Calculated properties

Q: What does rev-vdW-DF2 give for rhombohedral Zr2N3H2 (R-3m)?
A: The ΔH_f is -1.2 eV/atom.